DFT results

crystal  space group  method  result
Se₂SrTe  Pm  r²SCAN+rVV10  E(VB) − E(VB−1) 0.95 eV
La3Ir3O11  Pn-3  DFT (r2SCAN)  ⟨V_Bader⟩(La) 17.9 Å3; ⟨V_Bader⟩(Ir) 11.8 Å3; ⟨V_Bader⟩(O) 11.4 Å3
NbNi₁₀Y  Pmmm  DFT (r2SCAN)  magnetisation μ0M 0.25 T; spin polarisation at the Fermi level -47 %
YRh5Sn2  Immm  DFT (r2SCAN)  mean Bader charge on yttrium atoms 1.74 e; mean Bader charge on rhodium atoms -0.62 e; mean Bader charge on tin atoms 0.68 e
LiPbAcS3  P21/m  r²SCAN+rVV10  distance to the convex hull 56 meV/atom; cohesive energy 4.58 eV atom⁻¹; mass density 5.82 g/cm3; ΔEf with SOC -1.570 eV atom⁻¹
Cu₂GePt₂  R3̄m  DFT (r2SCAN)  5d-projected electron count per Pt site in the occupied bands 9.1; EF-referenced center of mass of the occupied Pt 5d partial DOS -3.75 eV; 3d-projected electron count per Cu site in the occupied bands 9.8; EF-referenced center of mass of the occupied Cu 3d partial DOS -2.87 eV; 4s-projected electron count per Ge site in the occupied bands 1.5; EF-referenced center of mass of the occupied Ge 4s partial DOS -9.73 eV
Ga₂PtTi  Cmcm  DFT (r2SCAN)  absolute value of the spin moment μS at the Ti site (SOC included) 0.46 Bohr magnetons; total spin moment (SOC included) 0.52 μB per formula unit
C2H12F6N2Si  Pnnm  r²SCAN+rVV10  V/N 9 Å³/atom
C15H11AgCl3N5O3  P-1  hybrid DFT (HSE06)  theoretical bandgap energy 2.9 eV
K₂Mg₃S₄  P2/c  r²SCAN+rVV10  3p-projected electron count per K site in the occupied bands 6.0; centroid of the occupied K 3p PDOS (E_VBM = 0) -12.82 eV; 3p-projected electron count per S site in the occupied bands 5.4; centroid of the occupied S 3p PDOS (E_VBM = 0) -1.22 eV
AsDyPt  P6₃/mmc  DFT (r2SCAN)  optical dielectric constant (real part, 633 nm) 4.3; imaginary dielectric function ε2(633 nm) 14
Cs₂FHg  C2/m  r²SCAN+rVV10  density of states at the Fermi energy 0.54 per eV per atom
ordered Ta₀.₂Nb₀.₈Rh  P4/mmm  DFT (r2SCAN)  optical dielectric constant (real part, 633 nm) 3.9; imaginary dielectric function ε2(633 nm) 36
Br₆NaNpTl  P3̄1c  r²SCAN+U  E_form -1.5 eV atom⁻¹
Ag₈Sb  I4/mmm  DFT (r2SCAN)  E_form 0.0 eV atom⁻¹
Ti2AlSn  P4/mmm  DFT (r2SCAN)  volume-normalised absorption cross-section of a small spherical particle in water over 400–700 nm 16 μm²/μm³; volume-normalised absorption cross-section of a small spherical particle in water over 700–1350 nm 6.9 μm²/μm³
Ga₂Ir₂LaSr  P3̄m1  DFT (r2SCAN)  K0 84 GPa
CsNaO₃Pb  Cmcm  DFT (r2SCAN)  5p-projected electron count per Cs site in the occupied bands 5.9; centroid of the occupied Cs 5p PDOS (E_VBM = 0) -6.96 eV; 6s-projected electron count per Pb site in the occupied bands 1.0; centroid of the occupied Pb 6s PDOS (E_VBM = 0) -6.55 eV; 6p-projected electron count per Pb site in the occupied bands 1.0; centroid of the occupied Pb 6p PDOS (E_VBM = 0) -2.72 eV
ZrPd5  Cmmm  DFT (r2SCAN)  CIELAB lightness L* 81; a* (CIELAB colour) -3; b* -1; CIELAB chroma C* 3
Th2Al2Se  R-3m  r²SCAN+rVV10  imaginary dielectric function ε2 (interband only) at 3 eV 9.9; imaginary dielectric function ε2 (interband only) at 5 eV 11
GeHgO₅Sn  C2/c  DFT (r2SCAN)  4s-projected electron count per Ge site in the occupied bands 0.5; centroid of the occupied Ge 4s PDOS (E_VBM = 0) -7.15 eV; 4p-projected electron count per Ge site in the occupied bands 1.0; centroid of the occupied Ge 4p PDOS (E_VBM = 0) -3.98 eV; 2p-projected electron count per O site in the occupied bands 5.1; centroid of the occupied O 2p PDOS (E_VBM = 0) -2.39 eV
Sc4MgNi5  P4/mmm  DFT (r2SCAN)  bulk resistivity times mean free path along the axis where the product is largest 12.2 ×10⁻¹⁶ Ω m²
ordered Ba₀.₅Sr₀.₅AgP  P3̄m1  r²SCAN+rVV10  hole effective mass mh* in the (001) plane 0.15 m₀; mh* (∥ c) 0.91 m₀
PtZn₃Zr  P2₁/m  DFT (r2SCAN)  imaginary dielectric function ε2 (interband only) at 3 eV 14; imaginary dielectric function ε2 (interband only) at 5 eV 9.7